{"formula": "Be3ZnTe3S", "sg": "R3m", "xc": "B1WC", "E_mix (ref. Be3ZnTe4 and Be3ZnS4, both P-43m) [meV/atom]": 61.03}